Simulation summary

Formula, Space group, Functional, Average formation energy E_f for a vacancy set [eV]
Y₅Sn₄, No. 62, r2SCAN, 1.72